Computed values

amorphous InGaZnO₄ with a low mass density of 5.24 g cm⁻³, Zn atom (bonded to 4 O; 2.48 Å from the defect) at interstitial H (charge +1; as a hydroxyl; nearest metals Zn at 2.5 Å, Zn at 2.5 Å, In at 2.8 Å, In at 2.8 Å and Ga at 2.9 Å) by HSE06 on r2SCAN geometries (remark: such values missed their lab check; a learned potential made the glass; includes a lasting rearrangement of the glass) -> ⁶⁷Zn quadrupolar coupling constant C_Q -24.5 MHz